formula  symmetry  theory  result
BaCo₄Si₂P₁₀  No. 12  DFT (r2SCAN)  formation energy -0.51 eV/atom
ordered PdGa₀.₅Al₀.₅  No. 123  DFT (r2SCAN)  density 8.96 g/cm³; cohesive energy 4.38 eV/atom; states at Fermi level 0.322 per eV per atom